Computed values

Zr$_{6}$CN$_{2}$ in P4$_{2}$/mnm was studied in DFT-r2SCAN, where its volume per atom equals 16.5 Å3/atom. Cu2HgGeTe2Se2 in C2 was studied in r²SCAN+rVV10, where its magnetic moment per atom equals 0.00 μB/atom. Zn$_{3}$Ag$_{2}$Sm in P6/mmm was studied in DFT-r2SCAN, where its electrical resistivity due to phonon scattering at 300 K in the direction of highest conductivity, calculated with r²SCAN equals 18.29 μΩ-cm. CaCuSi2 in P21/m was studied in DFT-r2SCAN, where its volume per atom equals 17.6 Å3/atom. Within linear response in r²SCAN, GaZr$_{3}$N in Cmcm is found to have a λ of 0.40. Within DFT-HSE06, GeMoO$_{4}$ in C2/m is found to have a magnetic moment per atom of 0.00 μB/atom. Within r²SCAN, for the best-conducting or the mean polarisation, PdBiS in P2$_{1}$3 (remark: above a zero of ε1 at 0.27 eV that is too damped to count) is found to have a lowest plasmon resonance energy (max-conductivity or avg. polarization) of 17.99 eV. Within DFT-HSE06, Ca2In2O5 in Pnma is found to have a volume per atom of 14.2 Å3/atom. In the lab, ZnLaCsTe3 (Cmcm) shows a band gap of 2.12 eV (orthorhombic, approximate). ZnLaCsTe$_{3}$ in Cmcm was studied in r²SCAN+rVV10, where its computed band gap E$_{g}$ equals 1.93 eV. GaCuSr$_{2}$ in R3m was studied in rev-vdW-DF2, where its volume per atom equals 32.4 Å3/atom. Y$_{3}$Gd$_{5}$O$_{12}$ in C2 was studied in DFT-r2SCAN, where its frequency of the lowest Γ-point optical mode equals 83 cm⁻¹. Within r²SCAN+U, FeTi$_{2}$O$_{5}$ (ferrous dititanate) in Cmcm is found to have a magnetic moment per atom of 0.00 μB/atom. Within DFT-r2SCAN, Zn$_{5}$Ru in P$\bar{6}$2m is found to have a ρ$_{ph}$(300 K) along the most conductive axis of 12.11 μΩ-cm, a ratio of the resistivity along the least conductive direction to that along the most conductive of 1.76, a ρ$_{ph}$(77 K) from Ziman's formula with r2SCAN of 3.26 μΩ-cm, a temperature coefficient of the phonon-limited resistivity at 300 K in r2SCAN of 0.349 % per K, an electron transport lifetime τ$_{tr}$ at 300 K (Drude model, r2SCAN) of 8.9 fs and a ħω_p (r²SCAN) of 5.68 eV. Nb$_{6}$Mn$_{3}$O$_{11}$ in P$\bar{3}$m1 was studied in r²SCAN+U, where its volume per atom equals 12.3 Å3/atom. Sc2PtGe in Fm-3m was studied in r²SCAN, for the best-conducting or the mean polarisation (remark: above a zero of ε1 at 1.76 eV that is too damped to count), where its lowest plasmon resonance energy (max-conductivity or avg. polarization) equals 12.73 eV. AlLu$_{3}$O$_{6}$ in R$\bar{3}$ was studied in DFT-r2SCAN, where its mass per unit volume equals 8.64 g/cm^3, its energy relative to competing phases equals 37 meV per atom and its cohesive energy of the solid equals 7.02 eV/atom. Within Eliashberg theory (on r²SCAN's linear response, with PBEsol's spin-orbit correction), NbHf$_{2}$Si$_{2}$ in P4/mbm is found to have a Sommerfeld constant from r2SCAN with any spin-orbit coupling correction included of 4.67 mJ/(mol K²), a T$_{c}$ (anisotropic Eliashberg, r2SCAN, any SOC correction included) of 0.0 K, a λ of 0.18, an isotropic Eliashberg T$_{c}$ of 0.0 K, a λ × mean-squared phonon energy from r2SCAN (SOC correction included, if any) of 117 meV² and a r2SCAN logarithmically averaged phonon energy ħω_log, with the spin-orbit coupling correction if any of 20.2 meV. Within isotropic Eliashberg theory in r²SCAN, Cu$_{2}$Ba$_{3}$Li$_{5}$ in P4/mbm is found to have a T$_{c}$ from the isotropic Eliashberg equations using r2SCAN with any SOC correction applied of 0.0 K. In$_{5}$CsS$_{8}$ in C2/m was studied in r²SCAN+rVV10, where its κ$_{L}$ along a at 300 K (BTE, r2SCAN) equals 0.71 W/m-K, its b-axis lattice thermal conductivity at 300 K from the Boltzmann transport equation with r2SCAN equals 1.31 W/m-K, its c-axis κ$_{lat}$ at 300 K from first-principles Boltzmann transport (r²SCAN) equals 0.72 W/m-K, its MFP below which phonons contribute 50% of κ$_{lat}$ at 300 K (r²SCAN, BTE) equals 4.4 nm, its Tr(κ$_{L}$)/3 of the isotopically pure material at 300 K (BTE, r2SCAN functional) equals 0.92 W/m-K and its τ$_{4ph}$⁻¹/τ$_{tot}$⁻¹ for heat-carrying modes (r2SCAN-BTE, T = 300 K) equals 23.6 %. Within the Boltzmann equation for a metal (r²SCAN, scaled by Ziman's formula, with PBEsol's spin-orbit correction), Ir$_{2}$LaB$_{2}$ in Fddd (spin-orbit: if heavy) is found to have an electrical resistivity due to phonon scattering at 77 K in the Ziman approximation, using r2SCAN with any correction for spin-orbit interaction of 9.53 μΩ-cm. Within DFT-HSE06, LiSrSbS3 in P21/c (temperature: 300) is found to have a κ$_{ph}$ at 300 K along the most thermally conductive direction, from the BTE at the HSE06 level of 1.41 W/m-K, an isotropic average of κ$_{l}$ at 300 K in the absence of isotopic disorder (HSE06 Boltzmann transport calculation) of 1.22 W/m-K, a 4ph share of the total scattering rate of heat-carrying phonons at 300 K (HSE06 phonon BTE) of 6.8 %, a mean free path above which phonons carry half of the heat at 300 K (Boltzmann transport, HSE06) of 15.3 nm, a κ$_{lat}$ (a axis, 300 K, HSE06 BTE) of 1.41 W/m-K and a lattice thermal conductivity along the b axis at 300 K from the Boltzmann transport equation with HSE06 of 1.16 W/m-K. orthorhombic perovskite zinc metagermanate was studied in DFT-HSE06, where its computed minimum direct band gap equals 4.01 eV, its computed band gap with SOC equals 4.01 eV, its mass per unit volume equals 6.68 g/cm^3 and its energy relative to competing phases equals 131 meV per atom. Within r²SCAN+rVV10, Be$_{3}$ZnSe$_{4}$ in P$\bar{4}$3m is found to have a largest principal value of the r2SCAN BTE lattice thermal conductivity tensor at 300 K of 29.44 W/m-K. GaSbTe in Pnma was studied in G0W0 from r²SCAN, where its G₀W₀ conduction-band complexity factor equals 3, its electron effective mass m* from single-shot GW along the axis of smallest mass equals 0.12 m₀, its G₀W₀ conduction-band effective mass in the heavy-mass direction equals 0.88 m₀, its assured electron complexity factor (G0W0) equals 3 and its assured G0W0 electron DOS effective mass equals 0.49 m₀. YIn7 in P4/mmm was studied in DFT-r2SCAN, where its mass per unit volume equals 7.25 g/cm^3, its energy relative to competing phases equals 50 meV per atom and its DOS at the Fermi level equals 0.45 per eV per atom. Within DFT-r2SCAN, a (110)-oriented Sn$_{2}$InAgBa surface in I4mm is found to have a surface energy of 0.62 J m-2. Within DFT-r2SCAN, a (001)-oriented Ca$_{2}$O$_{2}$Cl$_{2}$ surface in C2/m is found to have an ionization potential of 7.67 eV. Pt$_{3}$Se$_{4}$ in R$\bar{3}$m was studied in optB86b-vdW, where its enthalpy of formation equals -0.33 eV/atom. Nb3Cu2 in I4/mmm was studied in DFT-r2SCAN, where its r2SCAN resistivity of a square wire of width 8 nm at 300 K, including any spin-orbit correction equals 28.9 μΩ-cm, its Drude relaxation time at 300 K (r2SCAN, with any spin-orbit correction) equals 9.5 fs, its electrical resistivity due to phonon scattering at 77 K in the Ziman approximation, using r2SCAN with any correction for spin-orbit interaction equals 3.01 μΩ-cm, its r²SCAN intraband plasma frequency with spin-orbit coupling correction, if any equals 5.00 eV, its d ln ρ$_{e}$-ph/dT at T = 300 K (r2SCAN, SOC-corrected where applicable) equals 0.365 % per K and its ratio of the resistivity along the least conductive direction to that along the most conductive equals 1.37. Within Meep, on r²SCAN, Mo$_{3}$Ti$_{3}$B$_{4}$ in Amm2 is found to have a dense-line contrast of the mask of 93.6 % and a mask's best-focus shift between two pitches of 7.5 nm. Within DFT-PBEsol, the (210) surface of Mg2Hg in Pnma is found to have a WF of 3.91 eV. Within DFT-r2SCAN, quartz-type aluminium arsenate is found to have an electronic dielectric permittivity ε$_{el}$ (r2SCAN meta-GGA) of 2.56.